[r²SCAN+rVV10] orthorhombic V₂MoO₈ (010)/hexagonal MoTe₂ (0001) junction: work of separation = 0.351 J/m², shortest distance across = 3.20 Å, interface dipole = 1.38 eV
[r²SCAN+rVV10 with HSE06 band edges] hexagonal MnSb (101̄0) contact on tetragonal CuAlS₂ (101) (remark: this method failed a lab check: a barrier's change between two metals on one substrate): electron barrier = 1.85 eV, hole barrier = 1.29 eV
[r²SCAN+rVV10 with HSE06 band edges] P42/mnm MgF2(100) on F-43m BN(110): valence offset (film less substrate) = -5.41 eV, conduction offset (film less substrate) = -1.57 eV
[r²SCAN+rVV10] cubic SrTl (110)/tetragonal InGaP₂ (112) [zincblende (110)] junction, coincidence cell 2: shortest distance across = 3.00 Å, interface dipole = -1.47 eV
[r²SCAN with HSE06 band edges] CoAl/AlSb (001) Schottky contact (remark: this method failed a lab check: a barrier's change between two contacts on one III–V crystal; this method failed a lab check: a barrier's change between two nitrides or other such compounds on Si or Ge): electron barrier = 0.989 eV, hole barrier = 0.582 eV
[r²SCAN+rVV10 with HSE06 band edges] Fdd2 Sr3P4(110) on I-42d CuInS2(110): valence offset (film less substrate) = 0.303 eV, conduction offset (film less substrate) = 0.615 eV
[r²SCAN+rVV10 with HSE06 band edges] cubic Nb (110) contact on monoclinic Ta₂O₅ (100), coincidence cell 2 (remark: this method failed a lab check: a barrier's change between two metals on one substrate): electron barrier = 0.290 eV, hole barrier = 4.40 eV
[r²SCAN+rVV10 with HSE06 band edges] Fd-3m La2Zr2O7(110) on Fd-3m Ca2Ta2O7(110): valence offset (film less substrate) = -1.46 eV, conduction offset (film less substrate) = 0.373 eV
[r²SCAN+rVV10] trigonal Mg₃Sb₂ (101̄1)/cubic KCl (100) junction: work of separation = 0.419 J/m², shortest distance across = 2.46 Å, interface dipole = 1.26 eV
[r²SCAN+rVV10 with HSE06 band edges] cubic TaRuSb (100)/cubic RbMnF₃ (100) heterostructure: valence offset (film less substrate) = 1.90 eV, conduction offset (film less substrate) = -2.33 eV
[r²SCAN+rVV10] cubic Pr₂O₃ (110)/cubic GaAs (110) junction: work of separation = 1.43 J/m², shortest distance across = 1.89 Å, interface dipole = -2.76 eV
[r²SCAN+rVV10 with HSE06 band edges] Pbcm PbO(100) on R-3c Al2O3(0001): valence offset (film less substrate) = 0.776 eV, conduction offset (film less substrate) = -4.52 eV